At the r2SCAN-L level, CuAgZnSiSe4 in I-4 shows a formation enthalpy of -0.40 eV atom⁻¹.